Simulation summary

We ran PBEsol on r2SCAN+rVV10 geometries on a polar tetragonal (P4mm) BaTiO₃(001) slab between the (001) faces of two short-circuited aluminum electrodes (17 cation planes thick, ending in BaO, fcc Al strained to fit the film, started as one domain, polarity named as it started) (remark: the same calculation in HSE06 missed its lab check; the film split into two opposed domains, so its polarization and field are only means; an electrode reconstructed; sensitive to spin; carriers spilled into the film in r2SCAN+rVV10, so barriers and fields reflect a pinned band edge, not the interface; rough, as the potential in the film isn't linear) and found that its electron SBH at the interface on the tail side of the polarization vector is -0.41 eV, its Φn (P pointing toward the interface) is -0.42 eV, its hole SBH at the interface on the tail side of the polarization vector is 2.18 eV and its p-type SBH (polarization into the interface) is 2.20 eV.

When the (Cl_O + V_O) complex in baddeleyite (O₂Zr) (charge +2, spin 1/2, on the O site with 3 Zr at a mean 2.09 Å and the O site with 3 Zr at a mean 2.09 Å, about C1 symmetry, nucleus: Zr with 6 O at 2.03 to 2.29 Å and 1 Cl at 2.55 Å, 6.07 Å from the atom with the most spin) is calculated with DD-PBE0 on HSE06 geometries, the atomic spin population (Voronoi partitioning) is 0.015 electrons.

We ran HSE06 on r2SCAN geometries on an In atom (bonded to 5 O; 3.02 Å from the defect) at interstitial H (charge -1; as H on metal; nearest metals Zn at 1.7 Å, In at 2.1 Å, In at 2.2 Å, In at 3.0 Å and In at 3.0 Å) in amorphous In-Zn oxide (In:Zn = 2:1) (remark: such values missed their lab check, which had only other elements; a learned potential made the glass; usually not the lowest form at this charge) and found that its ¹¹⁵In quadrupolar coupling constant C_Q is 114 MHz.

We ran B3LYP-D4/C-PCM on Hf–O bond cleavage of the Hf(OH)₃–OZr(OH)₃ cluster (a doped/mixed HfO₂ model) by HF₂⁻ in water (3 further explicit waters, etchant at 1 mol/L, a path on which the metal first binds the new group) (remark: this method missed its lab check; the metal has fewer neighbors than in many solids, so may react far more easily than its film; the metal may hold too few waters; ωB97M-V's barriers on metals are below measured ones; forms with a further bridge, which can be much lower, were left out) and found that its ΔG at 25 °C from the lower to the upper of the two points defining the ωB97M-V barrier is 58.1 kJ mol⁻¹.

When a single N atom adsorbed on Ir(110) is calculated with transition-state theory on PBEsol (remark: the same calculation in r2SCAN+rVV10 missed its lab check on barriers), the jump rate per path along the easiest diffusion direction at 25 °C is 9.1e-08 s⁻¹, the jump rate per path along the easiest diffusion direction at 100 °C is 0.0011 s⁻¹, the jump rate per path along the easiest diffusion direction at 250 °C is 48 s⁻¹ and the jump rate per path along the easiest diffusion direction at 400 °C is 18000 s⁻¹.

We ran r2SCAN meta-GGA on substitutional tantalum on an tungsten site in a-Ru₄₆W₂₈N₂₆ (mean over sites) (remark: not checked against measurements; a learned potential made the glass; only 2 sites gave a value; sites were chosen for an easy hop of the host's atom) and found that its defect-pair binding energy with a neighbouring V_W (positive: attractive, negative: repulsive) is -0.12 eV, its barrier to jump into a neighbouring W vacancy is 1.09 eV and its vacancy-hop activation energy relative to W self-diffusion (migration barrier difference minus binding energy) is -0.09 eV.

When one additional He atom incorporated in an amorphous W₂N matrix (in one cell, at the highest saddle of the easiest endless path, with nearby atoms W 1.74, N 1.86, N 1.98 Å away, without zero-point energy) is calculated with r2SCAN meta-GGA (remark: not checked against measurements; for H in metallic glasses such barriers are mostly above the measured ones; a learned potential made the glass), the EP per atom, from He gas is 4.34 eV and the Ea,diff is 3.51 eV.

When the reaction Ga* + 3 F* + 2 HCOOH(g) → Ga vacancy + GaF(HCOO)2(g) + 2 HF(g) at a top Ga atom (originally bonded to 6 F) on six-coordinated surface site of GaF₃(01-12) (2.01 nm² cell) is calculated with rev-vdW-DF2//r2SCAN+rVV10 (remark: r2SCAN+rVV10 missed its lab check on which materials etch), the net reaction energy per atom removed is 3.16 eV.

When the breaking of the Ga-P bond in a cluster model of GaP, Ga(OH)₂(H₂O)-PH₂, on reaction with H₃PO₄ in the aqueous phase (1 further explicit water, etchant at 1 mol/L, a path on which the metal first binds the new group) is calculated with PBE0-D3(BJ)/SMD//B3LYP-D4 (remark: this method missed its lab check; the metal has fewer neighbors than in many solids, so may react far more easily than its film; the metal may hold too few waters; ωB97M-V's barriers on metals are below measured ones), the ΔG‡ at 25 °C (maximum rise in G from the reactants or any prior minimum) is 50.7 kJ mol⁻¹ and the log10 k (Eyring, per bond, k in s⁻¹, 25 °C, 1 M etchant) is 3.9.

We ran r2SCAN-D4//rev-vdW-DF2 on solid Ba(thd)2(thf)4 (molecular crystal, space group C2/c, 2 formula units per primitive cell) (remark: the same calculation in rev-vdW-DF2 missed its lab check on differences between like compounds) and found that its magnitude of the static lattice energy (vibrations neglected) is 171.2 kJ mol⁻¹, its sublimation enthalpy at 298 K from the static energy with a −2RT correction is 166.2 kJ mol⁻¹ and its change in D4 dispersion energy on sublimation (static, gas minus crystal) is 123.5 kJ mol⁻¹.

We ran HSE06 on r2SCAN geometries on an O atom (bonded to 2 Ga and 2 Zn; 3.61 Å from the defect) at interstitial H (charge +1; as a hydroxyl; nearest metals Ga at 2.4 Å, Zn at 2.6 Å, Zn at 2.6 Å, Ga at 2.6 Å and Zn at 2.7 Å) in amorphous gallium zinc oxide with an atomic Ga:Zn ratio of 1:1 (remark: such values missed their lab check; a learned potential made the glass) and found that its ¹⁷O quadrupolar coupling constant C_Q is 4.89 MHz.

We ran PBEsol on HSE06 geometries on C on O's site next to interstitial Li in monoclinic HfO2 [P21/c] (charge 0, spin 1/2, on the O site with 4 Hf at a mean 2.20 Å, about C1 symmetry, nucleus: Li with 4 O at 1.83 to 2.16 Å, 1 C at 2.09 Å and 2 Hf at 2.44 to 2.55 Å, part of the defect, 2.09 Å from the atom with the most spin) and found that its isotropic hyperfine constant a(⁷Li) is -3.01 MHz, its lithium-7 axial hyperfine parameter (A∥ − a_iso)/2 is 1.61 MHz, its ⁷Li quadrupolar coupling constant CQ is 0.15 MHz and its atomic spin population (Voronoi partitioning) is 0.000 electrons.

We ran DFT (PBEsol) on nitrogen atoms inserted at random interstitial positions in cubic Nb [Im-3m] (6.0 per 100 lattice sites) and found that its mass per unit volume is 8.56 g/cc and its volume change relative to the perfect crystal with the same number of lattice sites (uncertainty at least 0.5 percentage points) is 2.5 %.

When the etch reaction CaF2(s) + 2 HI(g) → CaI2(g) + 2 HF(g) of bulk CaF2 [Fm-3m] is calculated with ωB97M-V//r2SCAN+rVV10 (remark: only r2SCAN+rVV10 has a lab check's verdict), the net reaction energy per atom removed is 3.91 eV.

When a Ta atom (in C8H24N4Ta; bonded to 4 N, and to O of the surface) of the adsorbed product of the step O-H* + Ta(NMe2)5 → O-Ta(NMe2)4* + HNMe2 on hydroxylated wurtzite ZnO(10-10) with 3.0 terminal OH, 3.0 bridging OH and 3.0 H₂O per nm² (coverage 0.75 per nm²) is calculated with r2SCAN ΔSCF on r2SCAN+rVV10 geometries (remark: not checked against measurements; the product may have lower forms; less sure for a transition metal in a compound), the Ta 4f7/2 binding energy shift with respect to the Ta atom bonded to 5 N in Ta(NMe2)5 vapour is -0.37 eV, the initial-state part of the Ta 4f7/2 shift (relative to Ta bonded to 5 N in gaseous Ta(NMe2)5) is 0.30 eV and the final-state (screening) part of the Ta 4f7/2 shift (relative to Ta bonded to 5 N in gaseous Ta(NMe2)5) is -0.67 eV.

We ran PBEsol ΔSCF on r2SCAN+rVV10 geometries on a C atom (bonded to H and 2 C, and to Pd of the surface; one of 3 alike) of intact adsorbed pyridine on bare Pd(111) (coverage 0.95 per nm²) (remark: its lab check passed, but had no case like this) and found that its C 1s core-level binding energy (CLBE, Fermi-level reference, aligned to one measured peak) is 284.29 eV.